Task: estimate the DFT (PBEsol) result for a (100) film of Ta-Nb-W-Mo compound TaNb2W2Mo (about 10 Å thick, orientation given in the ordered crystal's axes, with titanium in place of the outermost molybdenum).
Answer: mean distance to the nearest neighbour 2.675 Å, height between the outermost atoms 7.919 Å and distance from a replaced site to the nearest atom of the rest of the film 2.725 Å

Task: estimate the DFT (PBEsol) result for the Ti-Nb-Mo compound TiNb4Mo5 [P4/mmm, no. 123].
Answer: calculated band gap 0.00 eV

Q: What does DFT (PBEsol) give for a neutral missing Ga atom (v(Ga)) in Hf-Zn-Ga compound HfZnGa2 [P4/mmm, no. 123] (supercell size: 32 atoms)?
A: The density of states within about 0.4 eV of the Fermi level is 0.269 states/eV per atom.

Task: estimate the DFT (PBEsol) result for the (110) face of gadolinium copper oxide (Gd3CuO6) [P-1, no. 2] (slab thickness = 5.9 Å) (remark: doubtful: the cells may differ in a second way, such as a distortion that only some of them made, so their differences needn't come from the stated change).
Answer: electron affinity 4.70 eV

Task: estimate the HSE06 hybrid DFT result for the Ca2 H1 N1 (11-20) surface [R-3m, no. 166] (slab thickness = 14.1 Å).
Answer: calculated smallest direct gap 2.034 eV

Task: estimate the DFT-LDA result for a Hg-on-Ga substitution (Hg(Ga)) in D03 Fe3Ga (1 in every 8 substituted).
Answer: density of states within about 0.4 eV of the Fermi level 1.081 states/eV per atom, spin polarisation near the Fermi level -12.22 %, net spin moment of the cell 45.55 μB and largest spin moment on one atom 2.383 μB

Task: estimate the r2SCAN meta-GGA result for the (110) face of Cr-Mn-Ni compound CrMn2Ni [P4/mmm, no. 123] (slab thickness = 8.2 Å) (remark: doubtful).
Answer: density of states within about 0.2 eV of the Fermi level 0.383 states/eV per atom, spin polarisation near the Fermi level 2.07 % and largest spin moment on one atom 3.595 μB

Q: What does optPBE-vdW give for a (110) film of La-Zn-Al compound La3Zn2Al (approximately 13 Å thick)?
A: The work function is 3.27 eV.

Q: What does HSE06 hybrid DFT give for an As-on-Ge substitution (As(Ge)) (4-fold site) in calcium palladium tin germanide (Ca2Pd4SnGe3) [P-4m2, no. 115] (1 in every 12 substituted)?
A: The density of states within about 0.4 eV of the Fermi level is 0.387 states/eV per atom.

Q: What does HSE06 hybrid DFT give for Ni substituting for Zn in Nb2ZnAl3 [P63/mmc] (1 in 6)?
A: The density of states within about 0.4 eV of the Fermi level is 0.266 states/eV per atom.

Q: What does MS-B86bl give for the La-Ni-Ir-Zn compound La3NiIr2Zn3 [P-62m, no. 189]?
A: The density of states within about 0.4 eV of the Fermi level is 0.557 states/eV per atom and the energy of mixing from LaIrZn and LaNiZn in the P-62m structure is -15.09 meV/atom.

Task: estimate the r²SCAN+SOC result for the (10-10) face of Rh-Al compound RhAl2 [P-62m, no. 189] (slab thickness = 18.4 Å).
Answer: density of states within about 0.2 eV of the Fermi level 0.349 states/eV per atom

Task: estimate the HSE06 hybrid DFT result for the (10-11) face of Pd-Au compound PdAu2 [R-3m, no. 166] (slab thickness = 3.7 Å).
Answer: calculated band gap 0.00 eV

Task: estimate the PET-OMat-S (machine-learned potential) result for the (100) face of Ag-Zn-Ga compound Ag2Zn3Ga2 [C2/m, no. 12] (slab thickness = 17.3 Å).
Answer: surface energy 0.72 J/m2

Task: estimate the PBEsol+D3(BJ) result for the (11-20) surface of Al4P2AsSb [P3m1] (8.0 Å film).
Answer: ionization energy 5.22 eV

Q: What does r2SCAN meta-GGA give for Ca1 Mg1 O8 S2 [P-3m1, no. 164]?
A: The formation energy is -2.28 eV/atom.

Q: What does PET-MAD-S 1.6 (machine-learned potential) give for a neutral missing Te atom (v(Te)) (site 1 of 2) in lanthanum iridium palladium telluride (La4IrPdTe2) [P2/m, no. 10] (32-atom supercell, referenced to the pure elements)?
A: The formation energy is 3.98 eV.

Task: estimate the HISS result for the (110) face of Fe-Pt-Ni compound Fe4Pt4Ni [I4/mmm, no. 139] (slab thickness = 11.4 Å).
Answer: work function 4.45 eV

Task: estimate the TM result for the (11-20) face of indium gallium telluride (InGaTe) [P3m1, no. 156] (slab thickness = 4.2 Å).
Answer: ionization energy 4.27 eV

Task: estimate the r2SCAN meta-GGA result for a substitutional Nb dopant (Nb(Fe)) in hcp Fe (1 in every 36 substituted) (remark: doubtful: the cells may be in different spin or electronic states, so their differences needn't come from the stated change).
Answer: substitution energy -16.56 eV

Q: What does WC give for a neutral missing As atom (v(As)) in Al3 As1 Ga1 P3 [Pm, no. 6] (32-atom supercell, referenced to the pure elements) (remark: doubtful: it includes the strain energy of another functional's geometry)?
A: The formation energy is 3.34 eV.

Task: estimate the DFT (PBEsol) result for a Se-on-O substitution (Se(O)) (site 3 of 3) in lanthanum tin oxide (La3SnO3) [P-1, no. 2] (1 in every 12 substituted) (remark: doubtful).
Answer: density of states within about 0.4 eV of the Fermi level 0.238 states/eV per atom

Task: estimate the DFT (PBEsol) result for neutral interstitial H (H(i)) in zinc bismuth manganese oxide (ZnBi2MnO6) [R3, no. 146] (30-atom supercell, referenced to the pure elements).
Answer: formation energy 0.49 eV

Q: What does DFT-LDA give for La2PtSe [R-3m]?
A: The density of states within about 0.4 eV of the Fermi level is 0.731 states/eV per atom.

Task: estimate the PET-OMAD-S (machine-learned potential) result for a neutral missing Sc atom (v(Sc)) (12-fold site) in scandium telluride (Sc8Te) [P-62m, no. 189] (27-site supercell, μ_Sc at the Sc-rich limit).
Answer: formation energy 1.82 eV

Q: What does PET-OMat-S (machine-learned potential) give for a Hf-on-Ti substitution (Hf(Ti)) in Ti-Rh-Zn-Al compound TiRh4Zn2Al [P4/mmm, no. 123] (1 in every 4 substituted)?
A: The substitution energy is -0.24 eV.

Q: What does HSE06 hybrid DFT give for a neutral Ga-on-Sb antisite (Ga(Sb)) (site 4 of 5) in As1 Ga2 In4 Sb5 [P3m1, no. 156] (supercell size: 36 atoms) (remark: doubtful)?
A: The calculated widest gap near the Fermi level is 0.222 eV and the calculated gap between filled and empty levels is 0.000 eV.

Q: What does r2SCAN meta-GGA give for the (100) face of rubidium chloride (RbCl3) [P-1, no. 2] (slab thickness = 5.5 Å)?
A: The ionization energy is 7.20 eV.

Q: What does HSE06 hybrid DFT give for the (11-20) face of barium gold oxide (BaAuO2) [P6_3/mmc, no. 194] (slab thickness = 10.5 Å) (remark: doubtful: it includes the strain energy of another functional's geometry)?
A: The surface energy is 0.29 J/m2.

Task: estimate the BEEF-vdW result for the antifluorite Mg2C (111) surface (slab thickness = 18.8 Å).
Answer: surface energy 0.94 J/m2

Task: estimate the r2SCAN meta-GGA result for the (110) face of Ag-Cu compound Ag3Cu2 [I4/mmm, no. 139] (slab thickness = 7.9 Å).
Answer: density of states within about 0.2 eV of the Fermi level 0.261 states/eV per atom

Q: What does HSE06 hybrid DFT give for an As-on-S substitution (As(S)) (site 1 of 5) in Cd5 S5 Se1 Zn1 [Cm, no. 8] (doped with 20% arsenic) (remark: doubtful)?
A: The calculated widest gap near the Fermi level is 0.354 eV.